DFT results

compound  space group  functional  result
Mg3IrO6  R-3, no. 148  r2SCAN  square root of the per-axis mean-square displacement (MSD) of Mg at 298 K 0.076 Å; square root of the per-axis mean-square displacement (MSD) of Ir at 298 K 0.055 Å; square root of the per-axis mean-square displacement (MSD) of O at 298 K 0.077 Å
Sr3Bi2 (tristrontium dibismuthide)  R-3, no. 148  r2SCAN+rVV10  square root of the per-axis mean-square displacement (MSD) of Sr at 298 K 0.123 Å; square root of the per-axis mean-square displacement (MSD) of Bi at 298 K 0.111 Å
perovskite dysprosium chromite  -  r2SCAN+U  square root of the per-axis mean-square displacement (MSD) of Dy at 298 K 0.062 Å; square root of the per-axis mean-square displacement (MSD) of Cr at 298 K 0.052 Å; square root of the per-axis mean-square displacement (MSD) of O at 298 K 0.070 Å
Rb3(CO3)F  R-3c, no. 167  r2SCAN  square root of the per-axis mean-square displacement (MSD) of Rb at 298 K 0.160 Å; square root of the per-axis mean-square displacement (MSD) of C at 298 K 0.140 Å; square root of the per-axis mean-square displacement (MSD) of O at 298 K 0.181 Å; square root of the per-axis mean-square displacement (MSD) of F at 298 K 0.136 Å
Sr3MnTi2O9  P-3m1, no. 164  r2SCAN+U  square root of the per-axis mean-square displacement (MSD) of Sr at 298 K 0.077 Å; square root of the per-axis mean-square displacement (MSD) of Mn at 298 K 0.049 Å; square root of the per-axis mean-square displacement (MSD) of Ti at 298 K 0.058 Å; square root of the per-axis mean-square displacement (MSD) of O at 298 K 0.084 Å
CaCuSb  P63/mmc, no. 194  r2SCAN  square root of the per-axis mean-square displacement (MSD) of Ca at 298 K 0.105 Å; square root of the per-axis mean-square displacement (MSD) of Cu at 298 K 0.117 Å; square root of the per-axis mean-square displacement (MSD) of Sb at 298 K 0.091 Å
Fr2TcCl6  Fm-3m, no. 225  r2SCAN+rVV10  square root of the per-axis mean-square displacement (MSD) of Fr at 298 K 0.152 Å; square root of the per-axis mean-square displacement (MSD) of Tc at 298 K 0.131 Å; square root of the per-axis mean-square displacement (MSD) of Cl at 298 K 0.154 Å
GaMoO3  C2/c, no. 15  r2SCAN+U  square root of the per-axis mean-square displacement (MSD) of Ga at 298 K 0.073 Å; square root of the per-axis mean-square displacement (MSD) of Mo at 298 K 0.067 Å; square root of the per-axis mean-square displacement (MSD) of O at 298 K 0.088 Å
Rh3Te4  C2/m, no. 12  r2SCAN  square root of the per-axis mean-square displacement (MSD) of Rh at 298 K 0.089 Å; square root of the per-axis mean-square displacement (MSD) of Te at 298 K 0.084 Å
MnPt7  Fm-3m, no. 225  r2SCAN  square root of the per-axis mean-square displacement (MSD) of Mn at 298 K 0.078 Å; square root of the per-axis mean-square displacement (MSD) of Pt at 298 K 0.070 Å
Dy2Pd2Cd  P4/mbm, no. 127  r2SCAN  square root of the per-axis mean-square displacement (MSD) of Dy at 298 K 0.097 Å; square root of the per-axis mean-square displacement (MSD) of Pd at 298 K 0.107 Å; square root of the per-axis mean-square displacement (MSD) of Cd at 298 K 0.115 Å
MgZn2P2  P-3m1  r2SCAN  square root of the per-axis mean-square displacement (MSD) of Mg at 298 K 0.119 Å; square root of the per-axis mean-square displacement (MSD) of Zn at 298 K 0.103 Å; square root of the per-axis mean-square displacement (MSD) of P at 298 K 0.088 Å
NbPt3  Pmmn, no. 59  r2SCAN  square root of the per-axis mean-square displacement (MSD) of Nb at 298 K 0.060 Å; square root of the per-axis mean-square displacement (MSD) of Pt at 298 K 0.063 Å
Sc3SnO  P4/mbm, no. 127  r2SCAN  square root of the per-axis mean-square displacement (MSD) of Sc at 298 K 0.084 Å; square root of the per-axis mean-square displacement (MSD) of Sn at 298 K 0.088 Å; square root of the per-axis mean-square displacement (MSD) of O at 298 K 0.083 Å
Mg2CoV2O8  Cmce, no. 64  r2SCAN+U  square root of the per-axis mean-square displacement (MSD) of Mg at 298 K 0.075 Å; square root of the per-axis mean-square displacement (MSD) of Co at 298 K 0.074 Å; square root of the per-axis mean-square displacement (MSD) of V at 298 K 0.061 Å; square root of the per-axis mean-square displacement (MSD) of O at 298 K 0.079 Å
LaCuO3  R-3c  r2SCAN  square root of the per-axis mean-square displacement (MSD) of La at 298 K 0.072 Å; square root of the per-axis mean-square displacement (MSD) of Cu at 298 K 0.056 Å; square root of the per-axis mean-square displacement (MSD) of O at 298 K 0.090 Å
Sr3Cr(BO3)3  R-3, no. 148  r2SCAN+U  square root of the per-axis mean-square displacement (MSD) of Sr at 298 K 0.079 Å; square root of the per-axis mean-square displacement (MSD) of Cr at 298 K 0.063 Å; square root of the per-axis mean-square displacement (MSD) of B at 298 K 0.073 Å; square root of the per-axis mean-square displacement (MSD) of O at 298 K 0.084 Å
MgZrIrIn  F-43m, no. 216  r2SCAN  square root of the per-axis mean-square displacement (MSD) of Mg at 298 K 0.097 Å; square root of the per-axis mean-square displacement (MSD) of Zr at 298 K 0.068 Å; square root of the per-axis mean-square displacement (MSD) of Ir at 298 K 0.075 Å; square root of the per-axis mean-square displacement (MSD) of In at 298 K 0.077 Å
Ta2Ru3Sn2  R3m, no. 160  r2SCAN  square root of the per-axis mean-square displacement (MSD) of Ta at 298 K 0.056 Å; square root of the per-axis mean-square displacement (MSD) of Ru at 298 K 0.054 Å; square root of the per-axis mean-square displacement (MSD) of Sn at 298 K 0.061 Å
beta-lithium stannate  -  r2SCAN  square root of the per-axis mean-square displacement (MSD) of Li at 298 K 0.155 Å; square root of the per-axis mean-square displacement (MSD) of Sn at 298 K 0.067 Å; square root of the per-axis mean-square displacement (MSD) of O at 298 K 0.083 Å
DyAg2In  Fm-3m, no. 225  r2SCAN  square root of the per-axis mean-square displacement (MSD) of Dy at 298 K 0.102 Å; square root of the per-axis mean-square displacement (MSD) of Ag at 298 K 0.128 Å; square root of the per-axis mean-square displacement (MSD) of In at 298 K 0.099 Å
ZrOS  P213  r2SCAN  square root of the per-axis mean-square displacement (MSD) of Zr at 298 K 0.065 Å; square root of the per-axis mean-square displacement (MSD) of O at 298 K 0.077 Å; square root of the per-axis mean-square displacement (MSD) of S at 298 K 0.072 Å
Sc4Ru7Ge6  Im-3m  r2SCAN  square root of the per-axis mean-square displacement (MSD) of Sc at 298 K 0.089 Å; square root of the per-axis mean-square displacement (MSD) of Ru at 298 K 0.067 Å; square root of the per-axis mean-square displacement (MSD) of Ge at 298 K 0.070 Å
BaCa2(CO3)2F2  Cmcm, no. 63  r2SCAN  square root of the per-axis mean-square displacement (MSD) of Ba at 298 K 0.094 Å; square root of the per-axis mean-square displacement (MSD) of Ca at 298 K 0.086 Å; square root of the per-axis mean-square displacement (MSD) of C at 298 K 0.086 Å; square root of the per-axis mean-square displacement (MSD) of O at 298 K 0.104 Å; square root of the per-axis mean-square displacement (MSD) of F at 298 K 0.110 Å